Calculated properties

## tetragonal NbW$_{2}$Mo$_{2}$ (I4mm), neutral W vacancy (V$_{\mathrm{W}}$) (14-fold site), 25 atoms/cell
r²SCAN results
average DOS within approximately ±0.4 eV of the Fermi level: 0.577 states/eV per atom